| crystal | system | functional | remark | quadrupole coupling C_Q of ¹⁷O [MHz] |
|---|---|---|---|---|
| amorphous InGaZnO4 of low density (4.75 g/cm³) | O atom (bonded to 2 In and 2 Zn; 3.52 Å from the defect) at interstitial H (charge +1; as a hydroxyl; nearest metals In at 2.8 Å, In at 2.8 Å, Ga at 2.8 Å, In at 2.9 Å and Ga at 2.9 Å) | LAK on r²SCAN geometries | such values missed their lab check; a learned potential made the glass | -2.71 |